DFT results

r2SCAN+rVV10 gives HBr adsorbed on Si(111), with one OH on each top Si atom (coverage 0.87 per nm², intact) (remark: an idealized termination; at best metastable, as a reacted form is lower in r2SCAN+rVV10) a shortest O-H···Br hydrogen bond length, from surface H to acceptor Br of 2.72 angstrom and a largest Δd(Br-H) on adsorption of 0.007 angstrom. r2SCAN+rVV10 predicts that NH₂ on an AlN(0001) slab with OH on three out of four top Al atoms and H₂O on the others (1.00 intact molecules per nm²) (remark: the slab has an unscreened polarization field; the surface is metastable, as it has a lower form) has a shortest O-H···N hydrogen bond length, from surface H to acceptor N of 1.41 angstrom and a largest Δd(N-H) on adsorption of -0.011 angstrom. r2SCAN+rVV10 predicts that WOCl₄/NH-terminated TiN(111), NH filling the next N layer (1.08 intact molecules per nm²) (remark: an idealized termination) has a shortest N-H···Cl hydrogen bond length, from surface H to acceptor Cl of 2.47 angstrom, a largest Δd(W-Cl) on adsorption of 0.075 angstrom and a largest Δd(W-O) on adsorption of -0.004 angstrom.